With r2SCAN meta-GGA, we obtain for a Mn dopant on a Ti site in intermetallic ZrTiMoIr (space group F-43m) (1 of 8 replaced) a density of states within about 0.4 eV of the Fermi energy of 0.674 states/eV per atom, a spin polarization around the Fermi energy of 12.81 %, a total spin magnetic moment of the cell of 0.911 μB and a maximum local spin moment of 3.475 μB. With PBEsol+DMFT, we obtain for Ti2V2C3N (space group R-3m) a largest paramagnetic-state d-shell local moment at long times of 0.121 μB and a max. instantaneous d moment of 1.735 μB. With SOGGA, we obtain for YAuAgIn (space group Imm2) a density of states within about 0.4 eV of the Fermi energy of 0.362 states/eV per atom. With DFT-LDA, we obtain for a (100) film of FeIr2Pt (about 8 Å thick) a workfunction of 5.35 eV. With SCAN+rVV10, we obtain for a neutral Cu vacancy in V2PdCu (space group P4/mmm) (32-atom cell, from the pure elements) (remark: doubtful: it includes the strain energy of another functional's geometry) an E_f of 2.12 eV. With HSE06 hybrid DFT, we obtain for the (001) facet of WMo2O6 (tungsten molybdenum oxide) (space group P42/mnm) (d_slab = 4.0 Å) (remark: doubtful: it includes the strain energy of another functional's geometry) a specific surface energy of 1.51 J/m². Calculations on an As dopant on a S site (site 1 of 2) in AuAgS4 (gold silver sulfide) (space group P2/c) (1 of 16 replaced) with GGA-PBEsol yield a ΔE_sub of 0.51 eV. With WC, we obtain for intermetallic Ti2Mo3 (space group C2/m) a calculated E_gap of 0.00 eV.